4H-SiC, O incorporated on the C sublattice complexed with Sc incorporated on the Si sublattice by HSE06 => E(1+/0) - E_VBM 2.49 eV, E_CBM - E(1+/0) 0.65 eV, E(0/1−) - E_VBM 2.63 eV, E_CBM - E(0/1−) 0.51 eV
BaMg2(PO4)2 (R-3), (01-15) surface, ending in O over O, from the bulk band edges by HSE06 => ionisation energy 8.72 eV
MgCd2Se2S (Cmc2_1, No. 36), N incorporated on the Se sublattice by DD-RSH-CAM (remark: further charges may be stable) => E(0/1−) - E_VBM 1.11 eV, E_CBM - E(0/1−) 2.02 eV
YBiSe3 (P2_1/m, No. 11), interstitial H atom by HSE06 => E(1+/1−) - E_VBM 1.39 eV, E_CBM - E(1+/1−) 0.53 eV
half-Heusler DyPtSb, (311)-oriented surface, Pt-terminated, with Sb beneath by r2SCAN => workfunction 4.53 eV
delta-Pd2Al3 (P-3m1), (01-11) surface, ending in Al over Pd by r2SCAN => E_surf 1.37 J/m^2
Ca3Fe3N5 (P-1, No. 2), (10-1)-oriented surface, Ca-terminated, with Fe beneath by r2SCAN => offset of the empty surface band minimum below the bulk CBM 0.62 eV, mean tensile surface stress (τ_11 + τ_22)/2 1.8 N/m
YPSe3S (P-1, No. 2), N incorporated on the S sublattice by r2SCAN+rVV10 with HSE06 band edges => E(0/1−) - E_VBM 0.94 eV, E_CBM - E(0/1−) 1.21 eV